## La₄PdPt₃Si₄ [C2, monoclinic]
AM05 results
calculated band gap: 0.00 eV

## Li₉Sb₂As [Immm, orthorhombic]
PBEsol results
hole mass (harmonic mean over directions): 0.297 m_e
shear modulus (Hill average): 29.54 GPa
Young's modulus (Hill average): 69.12 GPa
highest zone-centre vibration of the computed cell: 431.5 cm⁻¹
energy of mixing from Li3Sb and Li3As in the Fm-3m structure: 4.767 meV/atom
Poisson's ratio (Hill average): 0.170

## IrCo [P-6m2], (11-20) surface, 7.9 Å film
r2SCAN+rVV10 results
density of states within about 0.2 eV of the Fermi level: 0.927 states/eV per atom
spin polarisation near the Fermi level: -31.06 %
largest spin moment on one atom: 2.262 μB

## NbWS₂Se₂ [P3m1, trigonal], neutral Wᵢ, simulation box of 48 atoms
optB88-vdW results
density of states within about 0.4 eV of the Fermi level: 0.464 states/eV per atom

## AcOCl [P4/nmm, tetragonal], (100)-oriented surface, 8.4 Å thick film
HSE06 results
calculated smallest direct gap: 5.337 eV

## Cr5Ir [P4/mmm], (110) surface, 6.0 Å film
SOGGA results
remark: doubtful
work function: 5.01 eV

## InGaS₂Se [Cm, monoclinic]
TM results
calculated smallest direct gap: 0.741 eV

## Li₂ScSbS₄ [P2/m, monoclinic]
r²SCAN results
shear modulus (Hill average): 34.34 GPa
Young's modulus (Hill average): 84.96 GPa
Poisson's ratio (Hill average): 0.237
longitudinal speed of sound in a polycrystal: 5.473 km/s
transverse speed of sound in a polycrystal: 3.213 km/s
elastic Debye temperature: 395.5 K